{"formula": "gaseous SeI2", "case": "name: selenium diiodide", "xc": "binary-encounter-Bethe (BEB) theory on Hartree-Fock orbitals with an ωB97M-V threshold", "remark": "this method missed its lab check", "σ_max (total electron-impact ionization) [Å²]": 14.5}
{"formula": "gaseous Al(NMe2)2", "case": "name: bis(dimethylamido)aluminium", "xc": "binary-encounter-Bethe (BEB) theory on Hartree-Fock orbitals with an ωB97M-V threshold", "remark": "this method missed its lab check", "σ_max (total electron-impact ionization) [Å²]": 18.7}
{"formula": "gaseous AlH2(OiPr)", "case": "name: dihydrido(isopropoxo)aluminium", "xc": "binary-encounter-Bethe (BEB) theory on Hartree-Fock orbitals with an ωB97M-V threshold", "remark": "this method missed its lab check", "σ_max (total electron-impact ionization) [Å²]": 12.9}
{"formula": "gaseous IrOBr", "case": "name: bromooxoiridium", "xc": "binary-encounter-Bethe (BEB) theory on G0W0 levels//ωB97X-D3(BJ)", "remark": "not checked against measurements", "σ_max (total electron-impact ionization) [Å²]": 11.4, "incident electron energy at maximum ionization cross section [eV]": 74}
{"formula": "gaseous SiCl(SH)", "case": "name: chloro(sulfanyl)silicon", "xc": "binary-encounter-Bethe (BEB) theory on G0W0 levels//ωB97X-D3(BJ)", "remark": "this method missed its lab check", "σ_max (total electron-impact ionization) [Å²]": 11.3}
{"formula": "gaseous CuCp(C2H4)", "case": "name: (cyclopentadienyl)(ethylene)copper", "xc": "binary-encounter-Bethe (BEB) theory on G0W0 levels//ωB97X-D3(BJ)", "remark": "not checked against measurements", "σ_max (total electron-impact ionization) [Å²]": 21.3, "incident electron energy at maximum ionization cross section [eV]": 82}
{"formula": "gaseous TeF5", "case": "name: tellurium pentafluoride", "xc": "binary-encounter-Bethe (BEB) theory on Hartree-Fock orbitals with an ωB97M-V threshold", "remark": "this method missed its lab check", "σ_max (total electron-impact ionization) [Å²]": 7.56}
{"formula": "gaseous PH2Me", "case": "name: methylphosphine", "xc": "binary-encounter-Bethe (BEB) theory on G0W0 levels//ωB97X-D3(BJ)", "remark": "this method missed its lab check", "σ_max (total electron-impact ionization) [Å²]": 7.88}
{"formula": "gaseous AlMe2(NH2)", "case": "name: amidodimethylaluminium", "xc": "binary-encounter-Bethe (BEB) theory on Hartree-Fock orbitals with an ωB97M-V threshold", "remark": "this method missed its lab check", "σ_max (total electron-impact ionization) [Å²]": 11.6}
{"formula": "gaseous BCl2(OSiH3)", "case": "name: dichloro(siloxy)borane", "xc": "binary-encounter-Bethe (BEB) theory on G0W0 levels//ωB97X-D3(BJ)", "remark": "this method missed its lab check", "σ_max (total electron-impact ionization) [Å²]": 13.7}
{"formula": "gaseous HfCp(NMe2)", "case": "name: (cyclopentadienyl)(dimethylamido)hafnium", "xc": "binary-encounter-Bethe (BEB) theory on G0W0 levels//ωB97X-D3(BJ)", "remark": "not checked against measurements; spin-contaminated", "σ_max (total electron-impact ionization) [Å²]": 27.6, "incident electron energy at maximum ionization cross section [eV]": 66}
{"formula": "gaseous GeCl2(NH3)", "case": "name: amminedichlorogermanium", "xc": "binary-encounter-Bethe (BEB) theory on G0W0 levels//ωB97X-D3(BJ)", "remark": "this method missed its lab check", "σ_max (total electron-impact ionization) [Å²]": 14.5}
{"formula": "gaseous FeCpEt(CO)2", "case": "name: dicarbonyl(cyclopentadienyl)(ethyl)iron", "xc": "binary-encounter-Bethe (BEB) theory on Hartree-Fock orbitals with an ωB97M-V threshold", "remark": "not checked against measurements", "σ_max (total electron-impact ionization) [Å²]": 23.8, "incident electron energy at maximum ionization cross section [eV]": 86}
{"formula": "gaseous Be(OH)", "case": "name: hydroxoberyllium", "xc": "binary-encounter-Bethe (BEB) theory on G0W0 levels//ωB97X-D3(BJ)", "remark": "this method missed its lab check", "σ_max (total electron-impact ionization) [Å²]": 4.12}
{"formula": "gaseous TeH(OSiMe3)", "case": "name: hydrido(trimethylsiloxo)tellurium", "xc": "binary-encounter-Bethe (BEB) theory on G0W0 levels//ωB97X-D3(BJ)", "remark": "this method missed its lab check", "σ_max (total electron-impact ionization) [Å²]": 20.3}
{"formula": "gaseous VCl3I", "case": "name: trichloroiodovanadium", "xc": "binary-encounter-Bethe (BEB) theory on G0W0 levels//ωB97X-D3(BJ)", "remark": "not checked against measurements", "σ_max (total electron-impact ionization) [Å²]": 18.5, "incident electron energy at maximum ionization cross section [eV]": 68}